* Zn(C<sub>2</sub>H<sub>5</sub>)<sub>2</sub>* → Zn(C<sub>2</sub>H<sub>5</sub>)* + C<sub>2</sub>H<sub>5</sub>* on Mo(110) precovered with 5.3 Br atoms/nm², cell cross-section 1.12 nm^2: r²SCAN+rVV10//rev-vdW-DF2 (remark: the same calculation in rev-vdW-DF2 missed its lab check on clean surfaces' barriers; the layer rearranges into a higher form than its reference, and a lower one may exist) barrier height from the adsorbed reactant to the transition state 0.15 eV, transition-state energy relative to the gas-phase reactant -1.32 eV, E<sub>TS</sub>(covered) − E<sub>TS</sub>(clean), both relative to the gas phase 0.60 eV
* dissociation of adsorbed HCOOH into adsorbed HCOO and H on CO-precovered Ru(0001) (5.9 CO per nm²), cell cross-section 1.02 nm^2: rev-vdW-DF2 (remark: this method missed its lab check on clean surfaces' barriers) barrier height from the adsorbed reactant to the transition state 0.45 eV, E<sub>a</sub>,rev (from separately adsorbed products) 1.36 eV, E<sub>TS</sub>(covered) − E<sub>TS</sub>(clean), both relative to the gas phase -0.07 eV
* the reaction CH3CHCH2N(CH3)CH3* → CH3N(CH3)CH2CHCH2* + H* on Al/Cu-terminated θ-CuAl2(101): optB88-vdW//rev-vdW-DF2 (remark: the same calculation in rev-vdW-DF2 missed its lab check) barrier height from the adsorbed reactant to the transition state 1.53 eV
* the reaction Cu(P(CH3)3)(acac)* → Cu(CH3C(O)CHC(CH2)O)(P(CH3)3)* + H* on Al/Cu-terminated η2-CuAl(001) (axes b < c < a), acac: acetylacetonate: RPBE//rev-vdW-DF2 barrier height from the adsorbed reactant to the transition state 0.76 eV, transition-state energy relative to the gas-phase reactant -0.57 eV